Within DFT (r2SCAN), YPt7Sn2P2 in I4/mmm is found to have a dip position in the reflection spectrum of 700 nm and a dip reflectivity R_dip of 50 %.

Within DFT (r2SCAN), Ca2Rh5AlB2 in P4/mbm (remark: metallic, and in good metals electrons carry most of the heat) is found to have a K/μ of 2.00, a v_l of 5.96 km s⁻¹, a transverse sound velocity of 3.27 km s⁻¹, an average speed of sound of 3.64 km s⁻¹, a Debye temp. of 452 K and an amorphous limit of the lattice thermal conductivity of 1.2 W m-1 K-1.

AcNiPuO6 in P312 was studied in r²SCAN+U, where its splitting between the top valence band and the next same-spin band equals 0.12 eV.

Within r²SCAN+rVV10, Rb2CeAg2Se4 in C2/m is found to have a mean energy of the filled cerium 4f states measured from the valence band edge of -1.06 eV, a Se 4p PDOS per atom integrated over occupied states of 4.8 and a mean energy of the filled selenium 4p states measured from the valence band edge of -2.18 eV.